DFT results

- CsRbSnI6 (F-43m), Te substituting for I, 16.7% Te: DFT-PBEsol (remark: doubtful: the moment doesn't fit the electron count, so bands are partly filled on this k-mesh) computed widest gap near the Fermi level 1.700 eV, computed gap between filled and empty levels 0.000 eV
- CrZrN$_2$ (#123): MACE-MPA-0 (machine-learned potential) volume 10.7 Å³ per atom
- MgZnGe$_2$O$_6$ (#146): DFT-PBEsol computed widest gap near the Fermi level 2.949 eV, computed gap between filled and empty levels 2.949 eV
- MoReS4 (C2/m): rev-vdW-DF2 density of states within about 0.4 eV of the Fermi level 0.443 states/eV per atom
- (11$\bar{2}$0)-oriented CuPt-ordered In$_{0.5}$Ga$_{0.5}$As surface, 6.2 Å film: DFT-HSE06 ionization potential 5.34 eV
- Cd$_2$SbPS$_6$ (#8), atomically thin sheet, 1 layer: PBE+D3(BJ) (remark: doubtful) ionization potential 6.16 eV
- (010)-oriented ordered Al$_{0.5}$Ga$_{0.5}$As surface (#8), 7.9 Å film: PBE+D3(BJ) ionization potential 5.22 eV
- InGaSeTe (#8), atomically thin sheet, 2 layers: HSE06@PBE computed smallest direct gap 1.827 eV